* IrO2/GaP(001): r²SCAN interfacial energy γ -1.68 J/m²
* perovskite GdScO3(110)/trigonal HfSe2(0001) junction: r2SCAN+rVV10 work of separation per unit area 0.34 J/m², minimum atom–atom distance between film and substrate 2.91 Å, dipole potential step across the interface -0.17 eV